formula & system & theory & remark & result \\
\hline
amorphous HfO2 with 6.7 OH per nm² & surface O atom (bonded to 2 H and Hf; donating an H bond to O; 1.2 Å below the adsorbate-free surface's top heavy atom) beside intact adsorbed HF, coverage 0.84 per nm² & HSE06 ΔSCF on r2SCAN+rVV10 geometries & its lab check passed, but had no case like this; one small patch, and a learned potential made the glass; partly dissociated, with a bond stretched by over 18%; at best metastable, as a reacted form is lower & O 1s core-level binding energy (CLBE, from the surface's pre-adsorption vacuum level, aligned to one measured peak) 536.01 eV; ΔBE(O 1s) vs. the substrate peak 1.66 eV \\
dried amorphous SiO2, with strained, exposed Si and 1.4 free OH per nm² & O atom (bonded to O and Si of the surface) of adsorbed atomic O, coverage 0.69 per nm² & HSE06 ΔSCF on r2SCAN+rVV10 geometries & its lab check passed, but had no case like this; one small patch, and a learned potential made the glass; the surface is metastable, as it has a lower form; a bond of the surface opens; less sure, as electrons probably drifted into a level that the hole pulls down & O 1s core-level binding energy (CLBE, from the surface's pre-adsorption vacuum level, aligned to one measured peak) 539.58 eV; ΔBE(O 1s) vs. the substrate peak 1.42 eV \\
bare Ru(0001) surface & O atom (bonded to C, and to Ru of the surface) of intact adsorbed CF3COOH, adsorbed at an areal density of 0.99/nm² & r2SCAN ΔSCF on r2SCAN+rVV10 geometries & its lab check passed, but had no case like this & Fermi-referenced O 1s XPS binding energy calibrated to a single measured peak 530.23 eV \\
amorphous Al2O3 surface with OH at an areal density of 7.2 nm⁻² & surface O atom (bonded to H and Al, and to Zn of the adsorbate; 0.2 Å below the adsorbate-free surface's top heavy atom) beside reacted ZnEt2 (split into C2H5Zn (on O) and C2H5 (on Al)), adsorbed at an areal density of 0.45/nm² & HSE06 ΔSCF on r2SCAN+rVV10 geometries & its lab check passed, but had no case like this; one small patch, and a learned potential made the glass; the surface is metastable, as it has a lower form; other products may be lower & O 1s core-level binding energy (CLBE, from the surface's pre-adsorption vacuum level, aligned to one measured peak) 537.18 eV; ΔBE(O 1s) vs. the substrate peak 1.19 eV \\
TiN(001)/a-SiO2/TiN(001) (+1.7 O/nm²) & O atom (bonded to 2 Si at 1.62 to 1.64 Å with an angle of 142°; 3.5 Å into the amorphous SiO2 from the electrode's outer plane) in a stack & LAK ΔSCF on r2SCAN geometries & atoms' shifts narrowly missed their lab check; one small model of the interface; the oxide's binding energies are probably too high & XPS binding energy of O 1s with respect to the Fermi level, calibrated to a single experimental line 532.93 eV \\
amorphous HfO2 between TiN(001) electrodes with 5.2 more O per nm² & O atom (bonded to 3 Hf at 2.05 to 2.09 Å; 4.1 Å into the amorphous HfO2 from the electrode's outer plane) in a stack & PBEsol ΔSCF on r2SCAN geometries & atoms' shifts narrowly missed their lab check; one small model of the interface; the stack has a lower, rebuilt form; the oxide's binding energies are probably too high & XPS binding energy of O 1s with respect to the Fermi level, calibrated to a single experimental line 530.06 eV \\
hydroxylated MgO(111), with 13.1 bridging OH per nm² & surface O atom (bonded to H and 3 Mg, and to Al of the adsorbate; donating 2 H bonds to O; 0.3 Å above the adsorbate-free surface's top heavy atom) beside intact adsorbed AlMe2Cl, coverage 1.09 per nm² & HSE06 ΔSCF on r2SCAN+rVV10 geometries & its lab check passed, but had no case like this & O 1s core-level binding energy (CLBE, from the surface's pre-adsorption vacuum level, aligned to one measured peak) 534.94 eV; ΔBE(O 1s) vs. the substrate peak 2.85 eV \\
Ir(111) surface with a 1/4 ML (2×2) oxygen overlayer in fcc hollow sites & surface O atom (bonded to 3 Ir, and to Zr of the adsorbate; 0.2 Å above the adsorbate-free surface's top heavy atom) beside intact adsorbed ZrCp(NMe2)3, adsorbed at an areal density of 0.98/nm² & r2SCAN ΔSCF on r2SCAN+rVV10 geometries & its lab check passed, but had no case like this & Fermi-referenced O 1s XPS binding energy calibrated to a single measured peak 530.15 eV \\
hydroxylated wurtzite ZnO(0001), with 5.6 bridging OH per nm² & surface O atom (bonded to H and 3 Zn; level with the surface's top heavy atom; one of 6 alike) & PBEsol ΔSCF on r2SCAN+rVV10 geometries & the slab has an unscreened polarization field & E_B(O 1s) (E_vac = 0, calibrated to one experimental line) 534.68 eV \\
bare m-ZrO2(-111) surface & surface O atom (bonded to O and 3 Zr; 2.4 Å below the adsorbate-free surface's top heavy atom) beside reacted XeF2 (split into Xe (on Zr) and 2 × F (on Zr)), adsorbed at an areal density of 0.75/nm² & PBEsol ΔSCF on r2SCAN+rVV10 geometries & its lab check passed, but had no case like this; other products may be lower & O 1s core-level binding energy (CLBE, from the surface's pre-adsorption vacuum level, aligned to one measured peak) 537.25 eV; ΔBE(O 1s) vs. the substrate peak 1.91 eV \\
hydroxylated β-Ga2O3(010) surface with 5.8 terminal and 5.8 bridging OH groups per nm² & surface O atom (bonded to H and Ga, and to Hf of the adsorbate; 0.3 Å below the adsorbate-free surface's top heavy atom) beside the adsorbed product of the step O-H* + Hf(NMe2)4 → O-Hf(NMe2)3* + HNMe2, adsorbed at an areal density of 0.73/nm² & r2SCAN ΔSCF on r2SCAN+rVV10 geometries & its lab check passed, but had no case like this; the product may have lower forms & O 1s core-level binding energy (CLBE, from the surface's pre-adsorption vacuum level, aligned to one measured peak) 537.15 eV; ΔBE(O 1s) vs. the substrate peak 1.41 eV; O 1s XPS shift due to initial-state effects, measured from the substrate's own peak 0.54 eV; final-state (screening) contribution to the O 1s binding energy shift from the substrate line 0.87 eV \\
bare Co(0001) surface & O atom (bonded to 3 Co of the surface; one of 2 alike) of reacted O2 (split into 2 × O (on Co)), adsorbed at an areal density of 1.19/nm² & RPBE ΔSCF on r2SCAN+rVV10 geometries & other products may be lower & Fermi-referenced O 1s XPS binding energy calibrated to a single measured peak 529.50 eV \\
Mo(110) surface with a 1/2 ML (2×1) oxygen overlayer in threefold sites & O atom (bonded to C, and to 2 Mo of the surface) of intact adsorbed acetylacetone (enol), adsorbed at an areal density of 0.89/nm² & RPBE ΔSCF on r2SCAN+rVV10 geometries & its lab check passed, but had no case like this; at best metastable, as a reacted form is lower & Fermi-referenced O 1s XPS binding energy calibrated to a single measured peak 531.99 eV \\
ZrO2/SiO2 (IL)/Si(001) & mean line of the regular O atoms inside the amorphous SiO2 on the channel's upper face in a stack & r2SCAN ΔSCF on HSE06 geometries & one small model of the interface & E_VBM(Si) − E_CL(O 1s), calibrated to one experimental line 532.26 eV \\
m-ZrO2(010) with TiN(001) top and bottom electrodes and 5.5 additional O atoms per nm² & O atom (bonded to 1 Ti at 1.98 Å and 2 Zr at 2.04 to 2.17 Å; 2.5 Å from the defect's centre; 1.9 Å into the monoclinic ZrO2(010) from the electrode's outer plane) at an O vacancy (2.0 Å into the monoclinic ZrO2(010) from the electrode's outer plane) in a stack & PBEsol ΔSCF on r2SCAN geometries & atoms' shifts narrowly missed their lab check; one small model of the interface; includes a wider rearrangement of the stack; atoms move off their sites; the defect has rebonded away from its first site; the oxide's binding energies are probably too high & XPS binding energy of O 1s with respect to the Fermi level, calibrated to a single experimental line 530.45 eV \\
gaseous bis(1-dimethylamino-2-methyl-2-propoxo)germanium (Ge(dmamp)2) & O atom (bonded to C and Ge; O-C 1.41 Å, O-Ge 1.85 Å), single molecule in vacuum & HSE06 ΔSCF on r2SCAN+rVV10 geometries & - & E_B(O 1s) (E_vac = 0, calibrated to one experimental line) 535.52 eV; O 1s binding energy shift relative to O bonded to 2 H in gas-phase H2O -4.38 eV \\